{"formula": "Ac(OH)2Cl", "sg": "Pnma", "xc": "r2SCAN + spin-orbit coupling", "valence spin splitting [meV]": 0.00, "valence spin splitting coefficient α [eV Å]": 0.00, "conduction spin splitting [meV]": 0.00, "conduction spin splitting coefficient α [eV Å]": 0.00}
{"formula": "La5 Li1 N10 O1 Si4", "sg": "P1, No. 1", "xc": "r²SCAN", "formation energy [eV per atom]": -1.71}
{"formula": "Mn5Fe(PO4)6", "sg": "P1", "xc": "r2SCAN+U", "field gradient Vzz (Fe) [×10²¹ V/m²]": 2.29, "field gradient's asymmetry (Fe)": 0.57}
{"formula": "Sc-Mg-Pd compound Sc₄Mg₅Pd₂", "sg": "P2/m, No. 10", "xc": "r²SCAN", "colour CIELAB (L*)": 80, "colour CIELAB (a*)": 1, "colour CIELAB (b*)": 6, "colour CIELAB (C*)": 6}
{"formula": "silver titanyl phosphate", "sg": "C2/c, No. 15", "xc": "r2SCAN shifted to the HSE06 gap", "onset of direct absorption at 1 per μm [eV]": 3.16, "computed onset above band gap [eV]": 0.09, "onset of direct absorption at 10 per μm [eV]": 3.34, "direct absorption at 589 nm [per μm]": 0.00, "efficiency of an ideal solar cell 0.5 μm thick by direct absorption [%]": 3.0}
{"formula": "BaNb3S6", "sg": "P63/mcm", "xc": "r²SCAN", "plasma frequency [eV]": 1.93, "rms Fermi velocity [×10⁵ m/s]": 3.04, "resistivity times mean free path [×10⁻¹⁶ Ω m²]": 40.7, "lowest plasma frequency [eV]": 0.35, "highest plasma frequency [eV]": 2.35, "resistivity times mean free path along best axis [×10⁻¹⁶ Ω m²]": 27.6}
{"formula": "Na₂Cu₂Te₃ (sodium copper telluride)", "sg": "C2/m, No. 12", "xc": "r2SCAN+rVV10", "computed band gap [eV]": 0.00}
{"formula": "Mo1 Nb2 S2 Se4", "sg": "R3m, No. 160", "xc": "r2SCAN+rVV10", "formation energy [eV per atom]": -0.95}
{"formula": "Cs₂K₄Cu₂O₅ (cesium potassium copper oxide)", "sg": "C2, No. 5", "xc": "r2SCAN+U", "electrons per atom (filled shells, O 2p)": 5.3, "band centre from the valence band top (filled shells, O 2p) [eV]": -1.62}
{"formula": "Ba-Au-Zn-Ga compound BaAu₂ZnGa", "sg": "I4̄m2, No. 119", "xc": "r²SCAN", "absorption of a small sphere in water (400 to 700 nm) [μm²/μm³]": 20, "absorption of a small sphere in water (700 to 1350 nm) [μm²/μm³]": 5.0}
{"formula": "Ti-Pd-Au compound Ti₂Pd₃Au₄", "sg": "C2/m, No. 12", "xc": "r²SCAN", "formation energy [eV per atom]": -0.47}
{"formula": "CsLaO₂ (cesium lanthanum oxide)", "sg": "R3̄m, No. 166", "xc": "r2SCAN shifted to the HSE06 gap", "refractive index at long wavelengths": 1.91, "electronic permittivity": 3.65, "refractive index at 589 nm": 1.95, "birefringence at long wavelengths": 0.062, "birefringence at 589 nm": 0.067, "Abbe number": 34}
{"formula": "V-Cu-Au compound V₂CuAu", "sg": "P4mm, No. 99", "xc": "r²SCAN", "field gradient Vzz (Cu) [×10²¹ V/m²]": -1.74, "field gradient's asymmetry (Cu)": 0.00, "quadrupole coupling size (Cu) [MHz]": 9.25, "highest NQR line (Cu) [MHz]": 4.62}
{"formula": "Mg-Ni-Au compound Mg₅NiAu₄", "sg": "P4/mmm, No. 123", "xc": "r²SCAN", "remark": "metallic, and in good metals electrons carry most of the heat", "bulk over shear modulus": 2.84, "longitudinal sound speed [km/s]": 3.78, "transverse sound speed [km/s]": 1.85, "mean sound speed [km/s]": 2.08, "Debye temperature [K]": 242, "minimum lattice thermal conductivity [W/(m K)]": 0.64}
{"formula": "C1 P1 Y4", "sg": "C2/c, No. 15", "xc": "r2SCAN+rVV10", "nearest neighbours (Y–C) [Å]": 2.46, "nearest neighbours (Y–P) [Å]": 2.71}
{"formula": "HgSn₂Br₄ (mercury tin bromide)", "sg": "Cc, No. 9", "xc": "r2SCAN+rVV10", "formation energy [eV per atom]": -0.63}
{"formula": "Y-Sc-Pd-Al compound Y₂ScPd₅Al₂", "sg": "P4/mbm, No. 127", "xc": "r²SCAN", "unscreened plasma energy of free electrons [eV]": 4.42, "least unscreened plasma energy over polarisations [eV]": 3.81, "lowest plasmon [eV]": 12.00, "plasmonic quality −ε1/ε2 at 633 nm": 0.60, "sunlight absorbed by an opaque piece [%]": 39, "daylight through a 10 nm film [%]": 50}
{"formula": "CsK₃I₄ (cesium potassium iodide)", "sg": "P2/c, No. 13", "xc": "r2SCAN+rVV10", "volume [Å³ per atom]": 46.4}
{"formula": "Y-Fe-In compound YFe₆In₆", "sg": "Immm, No. 71", "xc": "r²SCAN", "electrons per atom (filled shells, Y 4d)": 2.4, "band centre from the Fermi level (filled shells, Y 4d) [eV]": -2.20, "electrons per atom (filled shells, Fe 3d)": 6.7, "band centre from the Fermi level (filled shells, Fe 3d) [eV]": -2.52, "electrons per atom (filled shells, In 5s)": 1.2, "band centre from the Fermi level (filled shells, In 5s) [eV]": -5.83}
{"formula": "cobaltous sulfate", "sg": "I4̄, No. 82", "xc": "r2SCAN+U", "quadrupole coupling size (S) [MHz]": 0.617, "highest NQR line (S) [MHz]": 0.308, "field gradient Vzz (O) [×10²¹ V/m²]": 14.0, "field gradient's asymmetry (O)": 0.20, "quadrupole coupling size (O) [MHz]": 8.66, "highest NQR line (O) [MHz]": 2.58}
{"formula": "In2 Ir1 Pt2 Sn1 Y3", "sg": "Amm2, No. 38", "xc": "r²SCAN", "volume [Å³ per atom]": 21.5}
{"formula": "La-Pd compound La₄Pd", "sg": "I4/m, No. 87", "xc": "r²SCAN", "resistivity times mean free path along worst axis [×10⁻¹⁶ Ω m²]": 20.2}
{"formula": "La4 N2 S1 Te2", "sg": "C2/m, No. 12", "xc": "HSE06", "computed band gap [eV]": 1.22}
{"formula": "Nd(OH)3", "sg": "P63/m", "xc": "r²SCAN", "electron effective mass [electron masses]": 0.61}